Computed values

crystal & symmetry & system & theory & result \\
\hline
SnSTe & P3m1 & - & RPA@r²SCAN & ΔEf -0.27 eV/atom \\
CsGeSb & P63mc & on the lattice of CsSnSb & GGA-PBEsol & compression modulus 14 GPa \\